First-principles data

| formula | symmetry | theory | result |
|---|---|---|---|
| triclinic RbHg(HF2)F4 | P-1, no. 2 | r2SCAN+SOC | valence spin splitting 0.00 meV; valence spin splitting coefficient α 0.00 eV Å; conduction spin splitting 0.00 meV; conduction spin splitting coefficient α 0.00 eV Å |
| orthorhombic SrCa2Au6 | Immm, no. 71 | r2SCAN | states at the Fermi level per eV per atom of its element (Sr 4d) 0.33; states at the Fermi level per eV per atom of its element (Ca 3d) 0.26; states at the Fermi level per eV per atom of its element (Au 5d) 0.036 |
| La2YIn9 | P4/mmm | r2SCAN | shear modulus 29.8 GPa; Young's modulus 76.0 GPa; Poisson ratio 0.28; density 7.38 g/cm³; hydrostatic bulk modulus 56.3 GPa; universal anisotropy index 0.05 |
| orthorhombic Rb2Pt3USe6 | Fmmm, no. 69 | r2SCAN+rVV10 | nearest neighbours (Pt–Se) 2.46 Å; nearest neighbours (U–Se) 2.84 Å; nearest neighbours (Rb–Se) 3.34 Å |
| orthorhombic Pb3CuO4 | Cmcm, no. 63 | r2SCAN+rVV10 | volume 20.2 Å³ per atom |
| monoclinic Tl3Pu2TiTe6 | C2/m, no. 12 | r2SCAN+rVV10 | magnetic moment 0.92 μB per atom |
| monoclinic TlCdPS4 | P2_1/m, no. 11 | r2SCAN+rVV10 | electron effective mass 0.40 electron masses |
| orthorhombic RbNaSnF6 | Pbcn, no. 60 | r2SCAN | energy above hull 1 meV/atom; cohesive energy 4.12 eV/atom; density 3.92 g/cm³; formation energy with spin-orbit coupling -2.965 eV/atom |
| MgSn4 | P21/c | r2SCAN | plasma frequency 4.45 eV; rms Fermi velocity 7.86 ×10⁵ m/s; resistivity times mean free path 21.0 ×10⁻¹⁶ Ω m²; lowest plasma frequency 3.08 eV; highest plasma frequency 5.32 eV; resistivity times mean free path along best axis 15.7 ×10⁻¹⁶ Ω m² |
| orthorhombic NaSc2F7 | Cmmm, no. 65 | r2SCAN | electron density of states mass 3.7 m_e; effective density of conduction states at 300 K 1.8e+20 per cm³; distance to the next conduction band 0.10 eV; hole mass 5.0 m_e; hole density of states mass 12 m_e; effective density of valence states at 300 K 1.1e+21 per cm³ |
| tetragonal LaCoCuGa2 | P4/nmm, no. 129 | r2SCAN | nearest neighbours (Co–Ga) 2.38 Å; nearest neighbours (Cu–Ga) 2.55 Å; nearest neighbours (La–Cu) 3.14 Å |
| orthorhombic CaNi2O4 | Pnma, no. 62 | r2SCAN+U | electrons per atom (filled shells, Ni 3d) 8.1; band centre from the Fermi level (filled shells, Ni 3d) -3.62 eV; electrons per atom (filled shells, O 2p) 5.1; band centre from the Fermi level (filled shells, O 2p) -3.39 eV |